We ran r2SCAN ΔSCF on r2SCAN+rVV10 geometries on a surface O atom (bonded to 2 Hf, and to C of the adsorbate; 1.0 Å below the adsorbate-free surface's top heavy atom) beside intact adsorbed hexafluoroacetylacetone (enol) on hydroxylated (-111) facet of m-HfO2 bearing 2.3 terminal and 2.3 bridging OH groups plus 2.3 adsorbed H2O per nm² (0.76 nm⁻² coverage) (remark: its lab check passed, but had no case like this; at best metastable, as a reacted form is lower; a bond of the surface opens) and found that its core-level O 1s binding energy (from the vacuum level of the adsorbate-free surface, calibrated to one measured line) is 536.25 eV, its core-level O 1s binding-energy shift (relative to the substrate's own line) is 1.51 eV, its initial-state part of the O 1s shift (relative to the substrate's own line) is 0.87 eV and its final-state (screening) part of the O 1s shift (relative to the substrate's own line) is 0.64 eV. We ran r2SCAN ΔSCF on r2SCAN+rVV10 geometries on an O atom (in CHFeO2; bonded to C and Fe; accepting an H bond from O; one of 2 alike) of the adsorbed product of the step O-Fe(C5H5)* + HCOOH → O-Fe(O2CH)* + CpH (earlier: FeCp2 binds at O-H and loses Cp as CpH) on α-cristobalite SiO2(101) with 4.9 Q³ silanols/nm² (0.61 nm⁻² coverage) (remark: its lab check passed, but had no case like this; the product may have lower forms; less sure, as electrons probably drifted into a level that the hole pulls down) and found that its core-level O 1s binding energy (from the vacuum level of the adsorbate-free surface, calibrated to one measured line) is 538.02 eV, its core-level O 1s binding-energy shift (relative to the substrate's own line) is 0.05 eV and its final-state (screening) part of the O 1s shift (relative to the substrate's own line) is -0.03 eV.